Calculated properties

| compound | space group | theory | result |
|---|---|---|---|
| CoCsF7Ti | Cmcm, #63 | PBE+U | maximum atom-resolved spin moment 2.780 μB |
| HfS4Ti | P-4m2, #115 | MACE-MPA-0 (machine-learned potential) | lowest Γ-point phonon frequency excluding acoustic modes (imaginary reported as negative) 25.10 cm-1 |